[DFT-PBEsol] cubic Ni1 Pt1 V6 (#200): density of states within about 0.2 eV of the Fermi level = 1.378 states/eV per atom, shear modulus (Hill average) = 106.7 GPa, Young's modulus (Hill average) = 276.9 GPa, elastic constant C11 = 418.1 GPa, elastic constant C12 = 133.4 GPa, elastic constant C44 = 87.83 GPa
[SG4] orthorhombic Ag2 B1 (#58), in the Pt2B lattice: density of states within about 0.2 eV of the Fermi level = 0.486 states/eV per atom
[N12-SX] cubic Ag1 La1 Mg1 Y1 (#216): density of states within about 0.2 eV of the Fermi level = 0.867 states/eV per atom, mean Fermi velocity = 3.748 10⁵ m/s
[SCAN] Mo2Cr3Fe (R-3m): density of states within about 0.2 eV of the Fermi level = 1.294 states/eV per atom